First-principles data

AM05 run on Cu₃Mn₉CN₂ (No. 164) (remark: doubtful: it includes the strain energy of another functional's geometry) finished: mixing energy relative to Mn₃CuN and Mn₃CuC in the Pm3̄m structure = -3.258 meV atom⁻¹